First-principles data

compound  symmetry  functional  result
TaNb₃N₄  P6̄m2  MACE-MPA-0 (machine-learned potential)  modulus of rigidity (Hill average) 181.8 GPa; aggregate Young's modulus Y (VRH) 464.2 GPa; elastic constant C11 612.5 GPa; elastic constant C12 214.2 GPa; elastic constant C13 226.6 GPa; elastic constant C33 561.2 GPa
Al₂NP  Pmn2₁  PET-OMat-S (machine-learned potential)  modulus of rigidity (Hill average) 61.59 GPa; aggregate Young's modulus Y (VRH) 155.8 GPa